DFT results

We ran PBEsol on the band of the C-C stretch of CH bonded to two C and Hf (the lower in wavenumber of 2 such; one mode per cell) at the reacting site after the step O-Hf(C5H5)(NMe2)2* → O-HfH(C5H5)(NMe2)* + MeN=CH2 (earlier: HfCp(NMe2)3 binds at O-H and loses NMe2 as HNMe2) on α-cristobalite SiO2(101) with 4.9 single silanols per nm² (1.6 nm² cell) (remark: such values missed their lab check in r2SCAN+rVV10; the product may have lower forms) and found that its harmonic wavenumber is 1135 cm-1.

We ran harmonic transition-state theory on RPBE//rev-vdW-DF2 on SiH2I2* dissociation to SiH2I* + I* on the (112) face of Si-terminated tetragonal WSi2 carrying 4.8 CH3 per nm² (1.24 nm² cell) (remark: the barrier may be too high, as the path starts above the reactants' lowest state; the surface itself rearranges; the layer rearranges into a higher form than its reference, and a lower one may exist) and found that its log10 of the reaction probability per collision from the gas (300 °C, if the layer doesn't block it) is -26.2.